The (21-31) surface plane of Co3ZnB2 in P6/mmm (non-spin-polarized) was studied in DFT-r2SCAN, where its surface energy σ equals 2.20 J/m^2. The (010) surface plane of Nb3Ni2Si in Cmcm (non-spin-polarized) was studied in DFT-r2SCAN, where its surface energy σ equals 2.49 J/m^2. Within DFT-r2SCAN, the (100) surface plane of cubic spinel zinc germanate is found to have a surface energy σ of 1.06 J/m^2. The (2-1-13) surface plane of Mg3Hf4Co4Cu3Sb7 in R3 (non-spin-polarized) was studied in DFT-r2SCAN (remark: may be polar), where its surface energy σ equals 1.47 J/m^2. Within r2SCAN+rVV10, the (10-1) surface plane of LiMgMnIn13GaAs16 in P1 is found to have a surface energy σ of 0.70 J/m^2. The (112) surface plane of TiMnCo in Cmcm was studied in DFT-r2SCAN, where its surface energy σ equals 2.46 J/m^2. Within DFT-r2SCAN, the (010) surface plane of NiCoO2 in C2/m is found to have a surface energy σ of 1.45 J/m^2. The (100) surface plane of BaVO3Cl in Pnma was studied in r2SCAN+rVV10, where its surface energy σ equals 0.65 J/m^2. The (111) surface plane of Heusler Pd2ZrAl in Fm-3m was studied in DFT-r2SCAN, where its surface energy σ equals 1.68 J/m^2. The (10-4) surface plane of GdYGa18B4N24 in P1 was studied in DFT-r2SCAN, where its surface energy σ equals 1.37 J/m^2. The (310) surface plane of c-zirconium(IV) nitride in I-43d was studied in DFT-r2SCAN (remark: may be polar), where its surface energy σ equals 2.29 J/m^2. The (02-21) surface of Li3Ga5N6 in R3m was studied in DFT-r2SCAN (remark: may be polar), where its surface energy σ equals 1.50 J/m^2.